Simulation summary

Task: estimate the HSE06 ΔSCF on r2SCAN+rVV10 geometries result for a C atom (in C4H12N2Si; bonded to 3 H and N; C-N 1.50 Å) of reacted SiH(NMe2)3 (split into C4H12N2Si (on Ga and O), H (on Ga) and C2H6N (on Ga)) on pristine (010) facet of β-phase Ga2O3 (coverage 0.73 per nm²) (remark: its lab check passed, but had no case like this; the surface is metastable, as it has a lower form; other products may be lower).
Answer: BE(C 1s) relative to E_vac of the surface prior to adsorption (single-line experimental calibration) 291.85 eV